DFT results

When RbNaPtC2 (P3m1, #156) is calculated with r2SCAN, the ΔHf is -0.14 eV atom⁻¹.
We ran r2SCAN on NaGaH4 (F-43m, #216) and found that its ΔHf is -0.09 eV atom⁻¹.
We ran EAM (force field) on TiAl3-type TaPd3 (under uniaxial strain of +2.4% in the [100] direction) and found that its E_strain is -2.845 meV atom⁻¹ and its σ (uniaxial, tension positive) is -2.263 GPa.
When Rb4ZnAs2 (R-3m, #166) is calculated with PBEsol, the me* is 0.23 m0.
We ran HISS on GeH3Cl (Cmc21, #36) (at p = 3 GPa) and found that its calculated lowest direct bandgap is 6.712 eV.
When La2Co2O3S2 (I4/mmm, #139) is calculated with PET-OMat-S (machine-learned potential) (remark: not the ground state), the bulk elastic modulus is 81 GPa.
When Zr4AlC2P (P-6m2, #187) is calculated with PBEsol, the mean atomic volume is 16.2 Å³ per atom.
When HfTi2Fe3Al6 (Imm2, #44) is calculated with PBEsol (remark: doubtful), the me* is 3.06 m0.
We ran PET-OMat-S (machine-learned potential) on CsKWO2F4 (Cm, #8) (biaxial ε∥ = +1.5%, (001) plane) (remark: doubtful: it relaxed to a cell whose proportions differ from the given one's by over 8%) and found that its E_strain is 1.383 meV atom⁻¹ and its average in-plane normal stress (+ tensile, − compressive) is 0.402 GPa.
When NaLaO2 (R3m, #160) is calculated with PBEsol, the ΔHf is -2.62 eV atom⁻¹.
When NiMoP2 (P63/mmc, #194) is calculated with r2SCAN, the near-Fermi-level density of states (DOS, window half-width ≈ 0.2 eV) is 0.270 states/eV per atom.
We ran SG4 on BaAuIn (P-6m2, #187) and found that its mean atomic volume is 29.7 Å³ per atom.